uncharged aqueous species [Ge(C3H4O3)(OH)2(H2O)], trigonal bipyramidal, singlet, ligand bound by 1 alcohol O and 1 carboxyl O; ligand, in any protonation state: L-lactate / B3LYP-D4/C-PCM with no outer waters / maximum harmonic frequency ω_max: 3785 cm^-1
Ti5Si3 (pentatitanium trisilicide) in P6_3/mcm, interstitial Sn (Sn_i) diffusion / DFT-r2SCAN (remark: not checked against measurements; a structure wasn't relaxed in its final electronic state) / migration barrier Em (∥ [001]): 2.94 eV / Em (3D), upper bound: 5.72 eV / formation energy of the highest transition state for Sn migration, referenced to bulk Sn: 3.97 eV / true interstitial energy above the ground-state configuration on a host lattice site: 1.25 eV / interstitial migration energy Em along a path that never takes a substitutional site: 1.69 eV
PbSnO3 (lead metastannate) in R3c / DFT (LDA) (remark: not checked against measurements; the cell is polar, so this may be a frozen ferroelectric's response) / static dielectric constant (at 0 K): 50.1
Al3Sc (scandium trialuminide) in Pm-3m, Mn at the Al position / optB86b-vdW on r²SCAN geometries / local magnetic moment on Mn: 2.79 Bohr magnetons
acid hydrolysis of the Si–N bond in the silicon nitride cluster model Si(NH2)2(OH)-NHSiH3 by H3O⁺ in aqueous solution, extra explicit waters: 3, etchant: 1 M, mechanism: associative / LC-ωPBE-D3(BJ)/SMD//B3LYP-D4 (remark: this method missed its lab check; probably overstates the barrier, as another protonated group would leave first; ωB97M-V's Si-N barriers are far below those from measured etch rates) / maximum Gibbs energy rise from the reactants or any minimum to a later transition state at 25 °C: 51.7 kJ mol⁻¹ / log10 of the reaction rate per bond in 1/s from the Eyring equation at 25 °C with 1 M etchant: 3.7
SiO2/Si(110) (model 2), Si dangling bond (backed by three Si, a centre of the Pb family) (charge 0; spin moment 1 μB; 1.2 Å into the Si from the interface; nearest its centre are Si at 0.0 Å, Si at 2.4 Å and Si at 2.4 Å) in a stack / PBEsol on HSE06 geometries (remark: atoms' shifts narrowly missed their lab check; one small model of the interface) / mean initial-state Si 2p core-electron binding energy shift (ΔCEBE) induced by the defect on 2 atoms lying 4.0 Å from its centre: -0.02 eV / change in initial-state O 1s binding energy caused by the defect at one atom 4.0 Å from its centre: -0.03 eV
one Pd atom on free-standing monolayer 1H-MoTe2 with O in place of one Te of the upper face, where it lands from below / r²SCAN+rVV10 (remark: this method missed its lab check) / z coordinate relative to the sheet's mid-plane: -3.04 angstrom
the gas-phase ion-pair formation e⁻ + BCl2(NCO) → BCl2⁺ + NCO⁻ + e⁻ / ωB97M-V//ωB97X-D3(BJ) (remark: not checked against measurements) / thermochemical onset at 0 K: 9.47 eV
gas-phase dissociation GeCl2(OMe2) → GeCl(OMe2) + Cl / ωB97M-V//ωB97X-D3(BJ) (remark: not checked against measurements) / energy required to break the bond at T = 0 K: 4.16 eV
wurtzite-structure Al0.67Sc0.33N with 16.7% of its cation sites occupied by Ga, film orientation (0001), -2% biaxial strain, Al24Sc16Ga8N48 simulation cell, one quasi-random structure / DFT-PBEsol (remark: not checked against measurements) / unit-cell parameter a: 3.208 angstrom / cell parameter c: 5.161 angstrom
the gas-phase protolysis Mo(CH2CHCH2)Cp(CO)2 + N2H4 → Mo(CH2CHCH2)(NH2NH)(CO)2 + CpH / PBE0-D3(BJ)//ωB97X-D3(BJ) (remark: the same calculation in ωB97M-V missed its lab check on activation energies; the saddle lies below the separated products) / activation enthalpy at 298 K relative to the separated reactants on the singlet surface: 128.1 kJ mol⁻¹
amorphous 3:1:1 indium-gallium-zinc oxide, In atom (bonded to 5 O at 2.10 to 2.27 Å), defect-free quenched configuration #3 / DFT-r2SCAN (remark: such values missed their lab check, which had only other elements; a learned potential made the glass) / ¹¹⁵In nuclear quadrupole coupling constant (C_Q): 185 MHz / quadrupolar asymmetry parameter ηQ: 0.78
surface reaction CH2CCH2_ads → CH2CCH_ads + H_ads on RhAl(110), Al/Rh termination / harmonic transition-state theory on rev-vdW-DF2 (remark: this method missed its lab check on barriers) / log10 of the forward rate coefficient in s⁻¹ at 200 °C: 6.3 / log10 of the forward rate coefficient in s⁻¹ at 300 °C: 7.6 / log10 of the forward rate coefficient in s⁻¹ at 400 °C: 8.5 / log₁₀(k_−1/s⁻¹), reverse step, per site with θ = 1 for each reacting adsorbate, T = 300 °C: 3.8 / log10 of the reaction probability per incident gas molecule at 300 °C: 0.0
monoclinic hafnium dioxide in P2_1/c, Ag at the Hf position, most favourable atomic arrangement for each defect charge / DFT-HSE06 (remark: not checked against measurements) / formation energy relative to the unstrained crystal at -1.5% hydrostatic volume strain, charge -3, Fermi energy at the valence band edge: 257 meV / formation energy relative to the unstrained crystal at +1.5% hydrostatic volume strain, charge -3, Fermi energy at the valence band edge: -239 meV / E_form(ε_biax = -2%) − E_form(ε_biax = 0), (001) plane, q = -3, EF = EV: 684 meV / E_form(ε_biax = +2%) − E_form(ε_biax = 0), (001) plane, q = -3, EF = EV: -632 meV / ΔEf (q = -3, EF = E_VBM) at -1% strain under uniaxial stress along [100]: 174 meV / ΔEf (q = -3, EF = E_VBM) at +1% strain under uniaxial stress along [100]: -184 meV
bare Ge(001)-2×1 surface, reaction PH3(g) → PH2* + H* (dissociative adsorption) at neighbouring atoms of two dimers in one row (bare Ge and bare Ge), lateral cell area of 2.56 nm² / transition-state theory on rev-vdW-DF2//r²SCAN+rVV10 (remark: r2SCAN+rVV10 missed its lab check on barriers) / log rate (base 10, s⁻¹ per free site) with the gas at 1 Torr as the initial state, at 300 °C: 3.4 / log rate (base 10, s⁻¹ per free site) with the gas at 1 Torr as the initial state, at 400 °C: 3.3 / log rate (base 10, s⁻¹ per free site) with the gas at 1 Torr as the initial state, at 500 °C: 3.1 / log10[k(300 °C)/s⁻¹], starting from the adsorbed state: 7.3 / log10[k(400 °C)/s⁻¹], starting from the adsorbed state: 8.0 / log10[k(500 °C)/s⁻¹], starting from the adsorbed state: 8.6
ScAl7N8 in Cm, Ag on Sc's site, an ordered alloy / DFT-HSE06 (remark: less sure for a partly filled d or f shell; the host's gap may be too narrow) / (+/0) thermodynamic transition level above the valence band edge: 1.30 eV / (+/0) thermodynamic transition level below the conduction band edge: 4.07 eV / (0/-) thermodynamic transition level above the valence band edge: 1.96 eV / (0/-) thermodynamic transition level below the conduction band edge: 3.42 eV / (-/2-) thermodynamic transition level above the valence band edge: 2.61 eV / (-/2-) thermodynamic transition level below the conduction band edge: 2.76 eV
amorphous Al2O3 with 7.2 OH per nm², N atom (bonded to 2 H and C, and to Al of the surface) of intact adsorbed aniline, coverage 0.90 per nm² / HSE06 ΔSCF on r²SCAN+rVV10 geometries (remark: not checked against measurements; one small patch, and a learned potential made the glass; the surface is metastable, as it has a lower form) / N 1s core-level shift with respect to N bound to 2 H and C in gaseous aniline: 0.94 eV
InGaZnO4 in the amorphous state, H on metal at an O vacancy holding one H (charge +1) / LAK on r²SCAN geometries (remark: such values missed their lab check, which had only other elements; a learned potential made the glass; some sites aren't minima in HSE06; some sites include a lasting rearrangement of the glass) / size of the quadrupole coupling C_Q of ²H (mean over the 8 sites where it's bonded to 2 In): 0.054 MHz / size of the quadrupole coupling C_Q of ²H (mean over the 7 sites where it's bonded to 1 In and 1 Ga): 0.058 MHz / size of the quadrupole coupling C_Q of ²H (mean over the 3 sites where it's bonded to 1 In, 1 Ga and 1 Zn): 0.062 MHz / size of the quadrupole coupling C_Q of ²H (mean over the 9 sites where it's bonded to 1 In and 1 Zn): 0.055 MHz / size of the quadrupole coupling C_Q of ²H (mean over the 3 sites where it's bonded to 1 In and 2 Zn): 0.036 MHz / size of the quadrupole coupling C_Q of ²H (mean over the 3 sites where it's bonded to 2 Zn): 0.063 MHz
alpha-quartz silicon dioxide in P3_221, N at the O position neighboring a Cu interstitial defect, charge +1, spin 1/2, about C1 symmetry, nucleus: N with 2 Si at 1.68 Å and 1 Cu at 1.82 Å, part of the defect, 1.82 Å from the atom with the most spin / PBEsol on HSE06 geometries / ¹⁴N isotropic hyperfine coupling constant: 5.68 MHz / axial part b of the ¹⁴N hyperfine interaction (A∥ = a_iso + 2b): 14.6 MHz / ¹⁴N NQCC: -1.67 MHz / N↑ − N↓ in the atom's Voronoi cell: 0.303 electrons
L12 Rh3Zr, crystal structure from r2SCAN / LAK / mean Fermi velocity vF: 5.75 ×10⁵ m/s
AlN(10-10), with one NH2 on each top Al and one H on each top N, O atom (in C4H10AlO; bonded to C and Al; accepting 2 H bonds from N) of the adsorbed product of the step N-H* + AlMe2(OiPr) → N-AlMe(OiPr)* + CH4, coverage 1.08 per nm² / r²SCAN+rVV10 (remark: the product may have lower forms) / oxygen–carbon bond length: 1.42 angstrom / oxygen–aluminum bond length: 1.77 angstrom / minimum H···A hydrogen-bond distance with this atom as acceptor A and N as donor: 2.06 angstrom / height h above the top non-H atom of the adsorbate-free slab: 0.8 angstrom
HfO2/nitrided SiO2/Si(001), Si atom (bonded to 3 O at 1.62 to 1.69 Å and 1 N at 1.67 Å; at the SiO2/HfO2 interface nearest the channel's lower face) in a stack / PBEsol ΔSCF on HSE06 geometries (remark: atoms' shifts narrowly missed their lab check; one small model of the interface; a final state kept from drawing electrons into an empty level; the frozen core made Si's shifts 12% too large in test molecules) / Si 2p binding energy shift relative to the average inside the Si layer: 2.96 eV / Si 2p binding energy shift without final-state screening, measured from the average line inside the silicon: 1.19 eV / screening contribution to the Si 2p binding energy shift relative to the average in the interior of the Si layer: 1.77 eV
electron-impact polar dissociation of AsS gas to S⁻ + As⁺ / CCSD(T)//ωB97X-D3(BJ) (remark: not checked against measurements; an atom's spin-orbit lowering may be too small) / thermochemical onset at 0 K: 11.59 eV
HCOO(ads) on O-precovered Mo(110) with an O areal density of 10.7 × 10^14 cm⁻², lateral cell area: 1.12 nm² / RPBE//rev-vdW-DF2 (remark: the same calculation in rev-vdW-DF2 missed its lab check on clean surfaces; the layer has a lower arrangement that the search missed) / reaction energy to form it from the gases H2O, CH4 and H2: 1.31 eV / ΔE_ads relative to the clean surface (positive = weaker adsorption): 0.33 eV